Computed values

titanium disilicide (TiSi2) [Fddd], free-standing (010) nanofilm (thickness 0.62 nm), shortest axis: a, longest axis: c, atomic layers: 9, termination: Si on both faces (cut 0.72 Å above the next Ti layer), top-face adsorbate: ordered F, coverage: 4.9 atoms/nm² by DFT (r2SCAN) => relaxed d_1,2 (top layer = 1) 0.433 Å, relaxed d_2,3 (top layer = 1) 1.033 Å, relaxed d_3,4 (top layer = 1) 0.398 Å